formula & space group & method & ħω_ph at 50% of cumulative ρ(77 K) [meV] \\
\hline
Sc$_4$GeSe$_3$ & I4/mmm & DFT (r2SCAN) & 19 \\
Nb$_7$As$_4$ & C2/m & DFT (PBEsol) & 15 \\
C15 Rh$_2$Y & - & DFT (r2SCAN) & 14 \\
Sc$_4$GeTe$_3$ & Cmmm & DFT (r2SCAN) & 14 \\
SnPdY & P-62m & DFT (r2SCAN) & 11 \\
hcp Zn & P6$_3$/mmc & DFT (r2SCAN) & 7.8 \\
Ga$_3$Zn$_9$Mo$_2$ & P-3m1 & DFT (r2SCAN) & 14 \\
AuPtPdTi & I-4m2 & DFT (r2SCAN) & 14 \\
Nb$_2$ZrC$_2$ & Immm & DFT (r2SCAN) & 20 \\
RhLaSi & P2$_1$3 & DFT (r2SCAN) & 9.1 \\
PtB & P-3m1 & DFT (r2SCAN) & 8.9 \\
TiTa3C4 & Pm-3m & DFT (r2SCAN) & 14 \\
Sn$_2$IrCa & Cmcm & PBEsol+SOC & 12 \\
ZnCaGe & P-6m2 & DFT (r2SCAN) & 9.3 \\
Zr4SiN2 & Cmcm & DFT (r2SCAN) & 17 \\
ZnPdIrCa$_2$ & Imm2 & DFT (r2SCAN) & 11 \\